Formula	Functional	Remark	Result
cubic SrO (100)/cubic PrN (100) stack, coincidence cell 2	r2SCAN+rVV10 with HSE06 band edges	4f levels left out	ΔEv (SrO relative to PrN) -2.16 eV; ΔEc (SrO relative to PrN) 2.20 eV
cubic Xe (100)/cubic ScN (100) stack	r2SCAN+rVV10 with HSE06 band edges	-	ΔEv (Xe relative to ScN) -4.25 eV; ΔEc (Xe relative to ScN) 1.80 eV
tetragonal Ba2SnO4 (001)/rhombohedral Ba3Nb2O8 (01-12) stack	r2SCAN+rVV10 with HSE06 band edges	-	ΔEv (Ba2SnO4 relative to Ba3Nb2O8) 1.79 eV; ΔEc (Ba2SnO4 relative to Ba3Nb2O8) 0.0263 eV
cubic Cu3TaSe4 (110)/γ-Bi2MoO6 (100) stack	r2SCAN+rVV10 with HSE06 band edges	-	ΔEv (Cu3TaSe4 relative to Bi2MoO6) 2.04 eV; ΔEc (Cu3TaSe4 relative to Bi2MoO6) 1.39 eV